compound, symmetry, system, functional, remark, result
orthorhombic BIN, "Aem2, #39", -, HSE06 hybrid DFT, -, theoretical E_gap 1.45 eV
tetragonal Ni2Si2Y, "I4/mmm, #139", -, r2SCAN meta-GGA, -, modulus of rigidity (G) 78.4 GPa; elastic modulus (E) 199 GPa
triclinic Mn7O12, "P-1, #2", -, r²SCAN+U, -, mass density 4.64 g/cm^3
orthorhombic Mn2N3Sb, "Cmc21, #36", -, a study of an altermagnet's splitting in HSE06 (with r²SCAN's k-mesh correction), from a coarse k-mesh, average altermagnetic spin splitting (HSE06) 0.040 eV
tetragonal InLa2Rh2, "P4/mbm, #127", -, r2SCAN meta-GGA, -, modulus of rigidity (G) 26 GPa; elastic modulus (E) 71 GPa
cubic CoCrF6K, "F-43m, #216", -, r²SCAN+U, -, mass density 3.55 g/cm^3
tetragonal Be2Fe5P, "I4/mmm, #139", -, r2SCAN meta-GGA, -, maximum magnetic moment on an individual atom 2.53 μ_B; saturation magnetic polarisation J_s 1.58 T; modulus of the electron spin polarization P(E_F) 20 %; min(E_non-FM) − E_FM 64 meV per magnetic atom
tetragonal CaLi2O4Si, "I-42m, #121", compare: mixture, PBEsol against the same mixture, -, PBEsol decomposition energy ΔE_decomp (compound minus competing-phase mixture) -14 meV atom⁻¹